DFT results

With mBEEF, we obtain for neutral Sr on the La site (site 1 of 2) in SrLa2ZrO6 (space group R3) (70-atom cell) a total magnetic moment per cell of 0.999 Bohr magnetons and a maximum spin magnetic moment on a single atom of 0.077 Bohr magnetons.

With r2SCAN+D3(BJ), we obtain for O substituting for Cl (site 3 of 3) in TiN3Cl3 (space group P-1) (16.7% O) a total magnetic moment per cell of 1 Bohr magnetons and a maximum spin magnetic moment on a single atom of 0.241 Bohr magnetons.